Computed values

Hf3AlN (hafnium aluminum nitride) (#63), (110) facet, 6.3 Å film by RPBE -> work function 2.92 eV
intermetallic AgAl5 (001) (#10), 6.9 Å film by EAM (force field) -> surface energy 0.98 J/m²